Simulation summary

We ran HSE06 on a substitutional iron impurity at the silicon site (Fe_Si) in beta-Si3N4 (charge +1, spin 5/2, about Cs symmetry, nucleus: Si with 4 N at 1.72 to 1.76 Å, 3.17 Å from the atom with the most spin) (remark: a state with opposed spins is lower; not HSE06's ground state; the isotropic part lacks core polarization) and found that its ²⁹Si A-tensor principal component of least magnitude is 3.40 MHz, its intermediate-magnitude principal value of the ²⁹Si hyperfine tensor is 4.61 MHz and its largest-magnitude principal value of the ²⁹Si hyperfine tensor is 4.88 MHz. We ran HSE06 on As on Si's site in alpha-quartz SiO2 [P3221] (charge 0, spin 1/2, about C2 symmetry, nucleus: Si with 4 O at 1.60 to 1.62 Å, 4.55 Å from the atom with the most spin, mean of 2 alike) (remark: this charge is never the stable one; the isotropic part lacks core polarization) and found that its ²⁹Si A-tensor principal component of least magnitude is 0.31 MHz, its intermediate-magnitude principal value of the ²⁹Si hyperfine tensor is 0.89 MHz and its largest-magnitude principal value of the ²⁹Si hyperfine tensor is 0.93 MHz. We ran HSE06 on a pair made of chromium at an interstitial site and a substitutional aluminum impurity (Cr_i–Al_Si) in Si-I (charge +1, spin 2, about Cs symmetry, nucleus: Si with 4 Si at 2.33 to 2.41 Å and 1 Cr at 2.55 Å, 2.55 Å from the atom with the most spin) (remark: the isotropic part lacks core polarization) and found that its ²⁹Si A-tensor principal component of least magnitude is 7.46 MHz, its intermediate-magnitude principal value of the ²⁹Si hyperfine tensor is 8.75 MHz and its largest-magnitude principal value of the ²⁹Si hyperfine tensor is 10.2 MHz. When a pair made of hydrogen at an interstitial site and a substitutional boron impurity at the silicon site (H_i–B_Si) in 4H-SiC [P6_3mc] (4H polytype, charge -1, spin 1/2, on the hexagonal site of Si, about C3v symmetry, nucleus: Si with 4 C at 1.88 to 1.89 Å, 4.77 Å from the atom with the most spin, mean of 3 alike) is calculated with HSE06 (remark: the isotropic part lacks core polarization), the ²⁹Si A-tensor principal component of least magnitude is -9.68 MHz, the intermediate-magnitude principal value of the ²⁹Si hyperfine tensor is -9.95 MHz and the largest-magnitude principal value of the ²⁹Si hyperfine tensor is -9.99 MHz. When a nitrogen-on-oxygen antisite defect (N_O) in sinoite (Si2N2O) (charge +1, spin 1, about Cs symmetry, nucleus: Si with 4 N at 1.69 to 1.77 Å, 1.77 Å from the atom with the most spin, mean of 2 alike) is calculated with HSE06 (remark: HSE06, which gave the structure, may spread the hole too far; the isotropic part lacks core polarization), the ²⁹Si A-tensor principal component of least magnitude is 21.7 MHz, the intermediate-magnitude principal value of the ²⁹Si hyperfine tensor is 22.7 MHz and the largest-magnitude principal value of the ²⁹Si hyperfine tensor is 23.0 MHz.